Calculations on cubic Be2CsF5 (space group P4_132) with r²SCAN yield a bulk modulus of 25 GPa.
Experiment gives O2Ti (P42/mnm) a bulk modulus of 210 GPa (rutile). With r²SCAN, we obtain for rutile (O2Ti) a bulk modulus of 235 GPa.
Calculations on orthorhombic AlGe14O32V (space group Cmmm) with r2SCAN+rVV10 yield a bulk modulus of 255 GPa.
Calculations on tetragonal BaO5PdSm2 (space group P4/mbm) with r²SCAN yield a bulk modulus of 140 GPa.